First-principles data

r²SCAN gives BaZnBO₃F (space group P-6, No. 174) a density of 4.89 g/cm³, an energy above competing phases of 8 meV/atom and a cohesive energy of 5.54 eV/atom.